Simulation summary

[r²SCAN] ordered Sn0.125Si0.375Ge0.5 [Amm2], (001) biaxial strain, ε = -1.2%: largest Ge–ligand distance in the first coordination shell = 2.568 Å, perpendicular strain ε_⊥ along the (001) normal = 0.874 %